{"formula": "hexagonal Zr3Os3AlSi2", "sg": "P-62m, No. 189", "xc": "r²SCAN", "average volume per atom [Å3/atom]": 16.2}